First-principles data

Al2Cu [I4/mcm], Cu-rich by 0.2 at.% / RPBE + dilute-defect thermodynamics (remark: the same calculation in r2SCAN missed its lab check on diffusion in compounds; a lower path may exist) / Q_eff ⊥ c (300 °C, Cu antisite-vacancy pair, formation + migration): 1.50 eV / Q2V,eff (⟂ c, 300 °C), E_f,2V + Em,2V: 2.72 eV